Q: What does r2SCAN+rVV10 give for Sm2SeCl4 (C2/c)?
A: The conduction-band effective mass is 2.40 mₑ.